Calculations on an O vacancy with added F near the interface of amorphous HfO2 on monolayer WSe2 (2.0 Å into the amorphous HfO2 from interface 1) with HSE06+D3(BJ) (remark: one site in one model; shallow levels aren't counted; includes a wider rearrangement of the stack) yield a stable net charge for a Fermi energy anywhere between the band edges of the WSe₂ monolayer of 1 e.